With r2SCAN, we obtain for Mg4PtBi (space group C2/c) a mean Bader charge (Mg) of 1.44 e, a mean Bader charge (Pt) of -3.29 e and a mean Bader charge (Bi) of -2.47 e.

Calculations on La3CuSiSe7 (space group P63) with r²SCAN+rVV10 yield a mean Bader charge (La) of 1.85 e, a mean Bader charge (Cu) of 0.29 e, a mean Bader charge (Si) of 2.25 e and a mean Bader charge (Se) of -1.16 e.

With r²SCAN+rVV10, we obtain for cubic GeTe a mean Bader charge (Ge) of 0.43 e and a mean Bader charge (Te) of -0.43 e.

Calculations on Ba3InTe2O9 (space group P-3m1) with r2SCAN yield a mean Bader charge (Ba) of 1.61 e, a mean Bader charge (In) of 1.93 e, a mean Bader charge (Te) of 2.56 e and a mean Bader charge (O) of -1.32 e.